Simulation summary

Calculations on nickel germanide (Ni3Ge) (P63/mmc, No. 194) with r2SCAN yield a small-sphere absorption in water over the 400–700 nm range of 22 μm²/μm³ and a small-sphere absorption in water over the 700–1350 nm range of 3.9 μm²/μm³.

Calculations on bismuth gold oxide (Bi4Au3O12) (Im-3, No. 204) with r2SCAN yield an ε1 at 633 nm of 6.6 and an imaginary permittivity ε″ at 633 nm of 2.6.